{"compound": "tetragonal VSi₂", "space_group": "I4/mmm, tetragonal", "system": "neutral Si vacancy defect, 27-atom host supercell, V-rich regime", "method": "GGA-PBEsol", "defect formation energy [eV]": 2.54}
{"compound": "La2PdAs2", "space_group": "P63/mmc", "system": "neutral La interstitial, 30-atom cell, from the pure elements", "method": "HSE", "remark": "doubtful: it includes the strain energy of another functional's geometry", "defect formation energy [eV]": 2.22}
{"compound": "BaPt2Sb2", "space_group": "C2/m", "system": "neutral Ba vacancy, 40-atom cell, from the pure elements", "method": "r²SCAN", "defect formation energy [eV]": 3.89}
{"compound": "orthorhombic NaPd₃Si₂", "space_group": "Imm2, orthorhombic", "system": "neutral Si vacancy defect (site 1 of 2), 36-atom host supercell, chemical potentials taken from the elemental phases", "method": "GGA-PBEsol", "defect formation energy [eV]": 2.19}
{"compound": "trigonal HfNbMo₂N₄", "space_group": "P3m1, trigonal", "system": "neutral Mo vacancy defect (site 1 of 2), 32-atom host supercell, chemical potentials taken from the elemental phases", "method": "GGA-PBEsol", "defect formation energy [eV]": -0.53}
{"compound": "trigonal TiMo₃Se₂Te₆", "space_group": "P3m1, trigonal", "system": "neutral Te vacancy defect (site 3 of 6), 36-atom host supercell, chemical potentials taken from the elemental phases", "method": "rVV10", "defect formation energy [eV]": 2.49}
{"compound": "trigonal CaLa₂Te₃", "space_group": "P3̄m1, trigonal", "system": "neutral native La interstitial, 24-atom host supercell, chemical potentials taken from the elemental phases", "method": "SevenNet-l3i5 (machine-learned potential)", "defect formation energy [eV]": 2.58}
{"compound": "orthorhombic Ru₇CoAl₈", "space_group": "Cmmm, orthorhombic", "system": "neutral antisite Co on the Ru sublattice (site 1 of 4), 32-atom host supercell, chemical potentials taken from the elemental phases", "method": "GGA-PBEsol", "defect formation energy [eV]": 0.06}
{"compound": "hexagonal YPd₆Ga₄", "space_group": "P6̄m2, hexagonal", "system": "neutral Ga vacancy defect (9-fold site), 33-atom host supercell, chemical potentials taken from the elemental phases", "method": "HSE", "remark": "doubtful: it includes the strain energy of another functional's geometry", "defect formation energy [eV]": 2.40}
{"compound": "orthorhombic Au₈Ag₃Ga₂", "space_group": "Cmmm, orthorhombic", "system": "neutral antisite Ga on the Au sublattice (9-fold site), 26-atom host supercell, chemical potentials taken from the elemental phases", "method": "SG4", "remark": "doubtful: it includes the strain energy of another functional's geometry", "defect formation energy [eV]": 0.00}
{"compound": "WMoRh2", "space_group": "I4/mmm", "system": "neutral Rh vacancy, 32-atom cell, from the pure elements", "method": "TM", "remark": "doubtful: it includes the strain energy of another functional's geometry", "defect formation energy [eV]": 3.97}
{"compound": "orthorhombic Cr₃GeC", "space_group": "Cmcm, orthorhombic", "system": "neutral antisite C on the Ge sublattice, 30-atom host supercell, chemical potentials taken from the elemental phases", "method": "PET-OMat-S (machine-learned potential)", "defect formation energy [eV]": 2.13}
{"compound": "trigonal Mg₃HfCo₈", "space_group": "P3m1, trigonal", "system": "neutral Mg vacancy defect (next to 12 Co and 4 Mg), 36-atom host supercell, chemical potentials taken from the elemental phases", "method": "SevenNet-0 (machine-learned potential)", "defect formation energy [eV]": 1.90}
{"compound": "rhombohedral Li₂MgZnN₂", "space_group": "R3m, rhombohedral", "system": "neutral antisite Li on the Mg sublattice, 24-atom host supercell, chemical potentials taken from the elemental phases", "method": "vdW-DF-cx", "remark": "doubtful: it includes the strain energy of another functional's geometry", "defect formation energy [eV]": 1.50}
{"compound": "CaRh2Ge2", "space_group": "I4/mmm", "system": "neutral Ca vacancy, 25-atom cell, from the pure elements", "method": "r²SCAN+SOC", "remark": "doubtful: it includes the strain energy of another functional's geometry", "defect formation energy [eV]": 3.34}
{"compound": "trigonal Ti₅NbCN₅", "space_group": "P3m1, trigonal", "system": "neutral antisite N on the C sublattice, 48-atom host supercell, chemical potentials taken from the elemental phases", "method": "MACE-MPA-0 (machine-learned potential)", "defect formation energy [eV]": -1.72}
{"compound": "monoclinic Ga₆Al₂P₃As₅", "space_group": "Pm, monoclinic", "system": "neutral P vacancy defect (site 2 of 3), 32-atom host supercell, chemical potentials taken from the elemental phases", "method": "SevenNet-l3i5 (machine-learned potential)", "defect formation energy [eV]": 3.05}
{"compound": "orthorhombic Zn₄S₂SeTe", "space_group": "Pmm2, orthorhombic", "system": "neutral antisite Se on the S sublattice, 32-atom host supercell, chemical potentials taken from the elemental phases", "method": "HSE", "remark": "doubtful: it includes the strain energy of another functional's geometry", "defect formation energy [eV]": 0.11}
{"compound": "rhombohedral In₆ReO₁₂", "space_group": "R3̄, rhombohedral", "system": "neutral Cu at an interstitial site, 38-atom host supercell, chemical potentials taken from the elemental phases", "method": "mBEEF", "remark": "doubtful: it includes the strain energy of another functional's geometry", "defect formation energy [eV]": 2.78}
{"compound": "trigonal In₆N₅As", "space_group": "P3m1, trigonal", "system": "neutral In vacancy defect (site 2 of 6), 36-atom host supercell, chemical potentials taken from the elemental phases", "method": "r²SCAN", "remark": "doubtful: two programs disagree under PBEsol", "defect formation energy [eV]": 0.00}
{"compound": "trigonal Hf₅Mo₅Ge₆", "space_group": "P321, trigonal", "system": "neutral Mo vacancy defect (14-fold site), 32-atom host supercell, chemical potentials taken from the elemental phases", "method": "r²SCAN", "defect formation energy [eV]": 0.56}
{"compound": "rhombohedral Y₂Rh₃Si", "space_group": "R3̄m, rhombohedral", "system": "neutral Y vacancy defect, 24-atom host supercell, chemical potentials taken from the elemental phases", "method": "r²SCAN+D3(BJ)", "defect formation energy [eV]": 2.30}
{"compound": "Sc3ZrCo8", "space_group": "R3m", "system": "neutral Sc vacancy (next to 12 Co, 3 Sc and 1 Zr), 36-atom cell, from the pure elements", "method": "SevenNet-l3i5 (machine-learned potential)", "defect formation energy [eV]": 1.99}
{"compound": "monoclinic Sc₃Ni₇B₂", "space_group": "C2/m, monoclinic", "system": "neutral Ni vacancy defect (12-fold site), 36-atom host supercell, chemical potentials taken from the elemental phases", "method": "PET-OMat-S (machine-learned potential)", "defect formation energy [eV]": 2.41}
{"compound": "HgZn2STe2", "space_group": "P3m1", "system": "neutral Hg vacancy, 24-atom cell, from the pure elements", "method": "HSE", "remark": "doubtful: it includes the strain energy of another functional's geometry", "defect formation energy [eV]": 1.34}
{"compound": "orthorhombic Cu₂GaAlO₄", "space_group": "Pmma, orthorhombic", "system": "neutral Ga vacancy defect, 32-atom host supercell, chemical potentials taken from the elemental phases", "method": "SevenNet-l3i5 (machine-learned potential)", "defect formation energy [eV]": 6.27}
{"compound": "stannite Cu₂CdGeS₄", "system": "neutral Cd vacancy defect, 32-atom host supercell, chemical potentials taken from the elemental phases", "method": "r²SCAN", "defect formation energy [eV]": 2.21}
{"compound": "orthorhombic Pd₇BiAs₂", "space_group": "Fmmm, orthorhombic", "system": "neutral Pd vacancy defect (10-fold site), 30-atom host supercell, chemical potentials taken from the elemental phases", "method": "LDA", "remark": "doubtful: it includes the strain energy of another functional's geometry", "defect formation energy [eV]": 0.87}
{"compound": "LaTe₂S", "system": "neutral La vacancy defect in a sheet, 32-atom host supercell, chemical potentials taken from the elemental phases", "method": "PET-OMat-S (machine-learned potential)", "defect formation energy [eV]": 5.87}
{"compound": "tetragonal Ru₂CuAl₃", "space_group": "P4/nmm, tetragonal", "system": "neutral B at an interstitial site, 24-atom host supercell, chemical potentials taken from the elemental phases", "method": "LDA", "remark": "doubtful: it includes the strain energy of another functional's geometry", "defect formation energy [eV]": 2.75}
{"compound": "Mo6SnSe8", "space_group": "R-3", "system": "neutral Se vacancy (3-fold site), 30-atom cell, from the pure elements", "method": "OFR2", "remark": "doubtful: it includes the strain energy of another functional's geometry", "defect formation energy [eV]": 2.75}
{"compound": "rhombohedral CaNiPt₃O₈", "space_group": "R3̄m, rhombohedral", "system": "neutral antisite Ca on the Pt sublattice, 26-atom host supercell, chemical potentials taken from the elemental phases", "method": "r²SCAN+rVV10", "remark": "doubtful: it includes the strain energy of another functional's geometry", "defect formation energy [eV]": -3.34}